MoTcO5 (C2) was studied in r2SCAN+U, where its formation enthalpy equals -1.62 eV/atom.